Calculated properties

HSE06 gives a Sn dopant on an As site (Sn_As) in Ba₂As (Pnma) (1 of 8 replaced) a substitutional energy of 0.81 eV.